First-principles data

With r2SCAN on HSE06 geometries, we obtain for the Si_B–Si_B pair in hexagonal boron nitride (at the measured lattice, charge +1, spin 1/2, about C1 symmetry, nucleus: N with 3 B at 1.44 to 1.45 Å, 3.77 Å from the atom with the most spin) a quadrupolar coupling constant C_Q for nitrogen-14 of -0.06 MHz and a site spin magnetisation (Voronoi-cell integration) of 0.011 electrons.

Calculations on the P_N–Cd_Ga pair in wurtzite gallium nitride (P6_3mc) (charge 0, spin 1/2, about Cs symmetry, nucleus: N with 4 Ga at 1.94 to 1.96 Å, 3.17 Å from the atom with the most spin, mean of 2 alike) with r2SCAN on HSE06 geometries yield a quadrupolar coupling constant C_Q for nitrogen-14 of 0.41 MHz and a site spin magnetisation (Voronoi-cell integration) of 0.051 electrons.

With r2SCAN on HSE06 geometries, we obtain for Se_N in wurtzite aluminum nitride (P6_3mc) (charge 0, spin 1/2, about Cs symmetry, nucleus: N with 4 Al at 1.86 to 1.90 Å, 1.88 Å from the atom with the most spin, mean of 2 alike) a quadrupolar coupling constant C_Q for nitrogen-14 of -0.61 MHz and a site spin magnetisation (Voronoi-cell integration) of 0.057 electrons.

With DD-PBE0 on HSE06 geometries, we obtain for the Si_N–Al_Si pair in β-silicon nitride (P6_3/m) (charge +1, spin 1/2, on the N site with 3 Si at a mean 1.73 Å, about C1 symmetry, nucleus: N with 2 Si at 1.68 to 1.71 Å and 1 Al at 1.79 Å, 2.67 Å from the atom with the most spin) (remark: this charge is never the stable one; the sign means little, as η is near 1) a quadrupolar coupling constant C_Q for nitrogen-14 of -1.05 MHz.